- adsorbate-free Ir (111) facet, surface Ir atom (bonded to 9 Ir, and to As of the adsorbate; 0.1 Å above the adsorbate-free surface's top heavy atom) beside reacted AsH3 (split into As (on Ir) and 3 × H (on Ir)), adsorption density 0.98 nm⁻²: r²SCAN ΔSCF on r²SCAN+rVV10 geometries (remark: its lab check passed, but had no case like this; other products may be lower) core-level Ir 4f7/2 binding energy (from the Fermi level, calibrated to one measured line) 60.45 eV, core-level Ir 4f7/2 binding-energy shift (relative to the substrate's own line) -0.35 eV, initial-state part of the Ir 4f7/2 shift (relative to the substrate's own line) -0.43 eV, final-state (screening) part of the Ir 4f7/2 shift (relative to the substrate's own line) 0.08 eV
- CuAu-ordered GaAlAs2 in P-4m2, Zr replacing Al, ordered phase of the alloy: DD-RSH-CAM (remark: less sure for a partly filled d or f shell; this method missed its lab check) transition level above valence band (+1/0) 1.28 eV, transition level below conduction band (+1/0) 0.76 eV
- fluorine-on-oxygen substitutional defect in InGaZnO4 (amorphous, low density, 4.75 g/cm³), charge +1, as a fluoride ion, with F bonded to Ga at 1.91 Å, Ga at 2.33 Å, In at 2.44 Å: r²SCAN (remark: a learned potential made the glass) highest harmonic wavenumber of the defect's atoms, with the host held 395 cm-1, Bader charge of that F -0.80 e
- H-terminated Si(111) (one H per surface Si atom), recoil ejection of SiH from the surface, center-of-mass impulse on SiH along the outward normal, with its Si atom 1.50 Å below the highest atom and 3 Si-Si bonds to the substrate, cell area 1.15 nm², T = 0 K: r²SCAN+rVV10 on r²SCAN geometries (remark: the same calculation in r2SCAN missed its lab check on differences between elements' cohesive energies) frozen-atom removal energy (to take neutral SiH far away with every atom frozen) 7.11 eV
- gas-phase dissociative electron attachment e⁻ + HfCpH2 → HfH2⁻ + Cp: PBE0-D3(BJ)//ωB97X-D3(BJ) (remark: not checked against measurements) thermochemical threshold energy at 0 K 4.18 eV
- amorphous Al2O3 surface with an OH density of 7.2 nm⁻², reaction SiH2Cl2 → SiH2Cl* + Cl*, surface cell area 1.11 nm², p = 10 Pa: transition-state theory on ωB97M-V//r²SCAN+rVV10 (remark: r2SCAN+rVV10 missed its lab check on sticking probabilities; a product has no bond to the surface, and might desorb; includes a surface proton's move; one patch of a glass that a learned potential made; other bonds change too; the product can fall back, so it assumes a further step that takes 1 s; the slab has a lower form; with estimated vibrations) log10 of the net rate per site in s⁻¹, ignoring competing reactions (150 °C) -2.2, log10 of the net rate per site in s⁻¹, ignoring competing reactions (250 °C) -4.4, log10 of the net rate per site in s⁻¹, ignoring competing reactions (350 °C) -5.9, log10 of the net rate per site in s⁻¹, ignoring competing reactions (450 °C) -7.0
- gas-phase negative ion formation via e⁻ + HCS → CS⁻ + H: CCSD(T)//ωB97X-D3(BJ) (remark: not checked against measurements) thermochemical threshold energy at 0 K 2.07 eV
- H_i in a-In-Ga-Zn-O (In:Ga:Zn = 5:1:6): HSE06 (relaxed in HSE06) (remark: a learned potential made the glass; not checked against measurements; the RPA puts such levels lower in energy) standard deviation over sites of the transition level (+1/-1, counting only the hydride at -1) 0.16 eV